{"compound": "alpha-Ge", "system": "Fe substitutional, at the measured lattice, charge -2, spin 2, about D2d symmetry, nucleus: Fe with 4 Ge at 2.40 Å, part of the defect and with the most spin", "method": "HSE06", "remark": "transition-metal guests' couplings missed their lab check; the orbital term is left out, and may be large", "A_iso(⁵⁷Fe) [MHz]": -6.40, "⁵⁷Fe dipolar hyperfine parameter A_dip (A∥ = A_iso + 2A_dip) [MHz]": -4.69}